Simulation summary

monoclinic InCsTe₃ (P2₁/c, No. 14) | PET-OMat-S (machine-learned potential) | lowest zone-centre optic mode frequency (negative when imaginary) 13.09 cm-1